Co on Mo's site in Mo3Si (Pm-3n) was studied in PBEsol on r2SCAN geometries, where its local magnetic moment on Co equals 0 μB.